Calculated properties

V₂AlC (vanadium aluminum carbide) in P6₃/mmc, no. 194, vacancy-mediated migration of Ni, replacing aluminum, with an aluminum-site vacancy as its partner by r2SCAN => magnetic moment of Ni (in the lowest state) 0 μB, relaxation volume (in the lowest state) -3.0 Å³, shortest Ni-V distance (in the lowest state) 2.72 Å, shortest Ni-Al distance (in the lowest state) 2.76 Å